Computed values

Within r2SCAN+U+rVV10 shifted to the HSE06 gap, Mn₂Tl₂Br₇ [P1̄, #2] is found to have a refractive index at long wavelengths of 2.54, an electronic permittivity of 6.47, a refractive index at 589 nm of 2.36, a birefringence at long wavelengths of 0.547, a birefringence at 589 nm of 1.123 and an onset of direct absorption at 1 per μm of 0.86 eV.